WC predicts that Al₂InB₃SbAs₅ in Cm has a hole effective mass (harmonic mean over directions) of 0.200 m0.